{"formula": "CdGaSbS", "sg": "Pca2_1", "xc": "r2SCANh", "electronic permittivity": 8.39, "lowest optical vibration at Γ [cm⁻¹]": 45, "highest vibration at Γ, with the longitudinal shift [cm⁻¹]": 327}
{"formula": "Li7W5O16", "sg": "P1", "xc": "HSE06, on the structure from r2SCAN+U", "electronic permittivity": 4.77}
{"formula": "strontium germanate (SrGeO3)", "sg": "P-1", "xc": "DFT-r2SCAN", "electronic permittivity": 3.00, "lowest optical vibration [cm⁻¹]": 57, "highest vibration at Γ, with the longitudinal shift [cm⁻¹]": 839, "polar coupling factor 1/ε∞ − 1/ε0": 0.220}
{"formula": "RbCu2TaSe4", "sg": "Ama2", "xc": "DFT-r2SCAN", "electronic permittivity": 5.45}
{"formula": "K2NiF4-type barium orthostannate", "xc": "DFT-HSE06", "electronic permittivity": 3.81, "lowest optical vibration at Γ [cm⁻¹]": 87, "highest vibration at Γ, with the longitudinal shift [cm⁻¹]": 668}
{"formula": "Mg3MnTe4", "sg": "I-42m", "xc": "HSE06, on the structure from r2SCAN", "electronic permittivity": 5.20}
{"formula": "Na3MoN3", "sg": "Cc", "xc": "DFT-r2SCAN", "electronic permittivity": 4.59, "lowest optical vibration at Γ [cm⁻¹]": 57, "highest vibration at Γ, with the longitudinal shift [cm⁻¹]": 954, "lowest polar vibration [cm⁻¹]": 57, "static birefringence": 0.674}
{"formula": "GaAlP2", "sg": "P-4m2", "xc": "B3LYP", "electronic permittivity": 8.07, "lowest optical vibration at Γ [cm⁻¹]": 139, "highest vibration at Γ, with the longitudinal shift [cm⁻¹]": 470}
{"formula": "wolframite-type scandium tantalate", "sg": "P2/c", "xc": "r2SCANh", "electronic permittivity": 4.42, "lowest optical vibration at Γ [cm⁻¹]": 118, "highest vibration at Γ, with the longitudinal shift [cm⁻¹]": 849}
{"formula": "CaHo2ZrN4", "sg": "Fmm2", "xc": "DFT-r2SCAN", "electronic permittivity": 8.19, "lowest optical vibration at Γ [cm⁻¹]": 130, "highest vibration at Γ, with the longitudinal shift [cm⁻¹]": 604, "mean frequency of the polar vibrations [cm⁻¹]": 243}
{"formula": "ZnNiSi2O6", "sg": "C2/c", "xc": "HSE06, on the structure from r2SCAN+U", "electronic permittivity": 3.04}
{"formula": "Rb3YF6", "sg": "P21/c", "xc": "r2SCAN0", "electronic permittivity": 1.92, "lowest optical vibration at Γ [cm⁻¹]": 34, "highest vibration at Γ, with the longitudinal shift [cm⁻¹]": 469}
{"formula": "In2Ge2O7", "sg": "Fd-3m", "xc": "DFT-HSE06", "electronic permittivity": 4.06, "lowest optical vibration at Γ [cm⁻¹]": 42, "highest vibration at Γ, with the longitudinal shift [cm⁻¹]": 829}
{"formula": "Cu2BeGeSe4", "sg": "I-4", "xc": "DFT-r2SCAN", "electronic permittivity": 10.40, "lowest optical vibration [cm⁻¹]": 69, "highest vibration at Γ, with the longitudinal shift [cm⁻¹]": 480, "largest principal refractive index": 3.24, "mean Born charge of Ge [e]": 2.72}
{"formula": "thortveitite-type Mg2As2O7", "sg": "C2/m", "xc": "r2SCANh", "electronic permittivity": 2.88, "lowest optical vibration at Γ [cm⁻¹]": -70, "highest vibration at Γ, with the longitudinal shift [cm⁻¹]": 1106}
{"formula": "Al2SbP", "sg": "I-42d", "xc": "r2SCANh", "electronic permittivity": 8.67, "lowest optical vibration at Γ [cm⁻¹]": 93, "highest vibration at Γ, with the longitudinal shift [cm⁻¹]": 454}
{"formula": "Zn2InSbO6", "sg": "R3", "xc": "DFT-r2SCAN", "electronic permittivity": 4.30, "lowest optical vibration at Γ [cm⁻¹]": 106, "highest vibration at Γ, with the longitudinal shift [cm⁻¹]": 706}
{"formula": "cadmium orthostannate (Cd2SnO4)", "sg": "Pbam", "xc": "DFT-r2SCAN", "electronic permittivity": 4.72, "lowest optical vibration at Γ [cm⁻¹]": 77, "highest vibration at Γ, with the longitudinal shift [cm⁻¹]": 611, "lowest polar vibration [cm⁻¹]": 94, "static birefringence": 0.419}
{"formula": "Ba5Nb4O15", "sg": "P-3m1", "xc": "DFT-HSE06", "electronic permittivity": 4.37, "lowest optical vibration at Γ [cm⁻¹]": 59, "highest vibration at Γ, with the longitudinal shift [cm⁻¹]": 878}
{"formula": "La2ZrO5", "sg": "Pnma", "xc": "DFT-HSE06", "electronic permittivity": 3.98, "lowest optical vibration at Γ [cm⁻¹]": 51, "highest vibration at Γ, with the longitudinal shift [cm⁻¹]": 678}
{"formula": "BaSr3Ti4O12", "sg": "P4/mmm", "xc": "r2SCANh", "electronic permittivity": 5.31, "lowest optical vibration at Γ [cm⁻¹]": -133, "highest vibration at Γ, with the longitudinal shift [cm⁻¹]": 795}
{"formula": "SiSeS", "sg": "P21/c", "xc": "DFT-r2SCAN", "electronic permittivity": 4.75}
{"formula": "TlAg(SeO4)2", "sg": "C2/m", "xc": "DFT-HSE06", "electronic permittivity": 3.21, "lowest optical vibration at Γ [cm⁻¹]": 26, "highest vibration at Γ, with the longitudinal shift [cm⁻¹]": 985}
{"formula": "βII-lithium zinc silicate", "xc": "r2SCAN+U", "electronic permittivity": 2.86, "lowest optical vibration at Γ [cm⁻¹]": 112, "highest vibration at Γ, with the longitudinal shift [cm⁻¹]": 993, "mean frequency of the polar vibrations [cm⁻¹]": 353}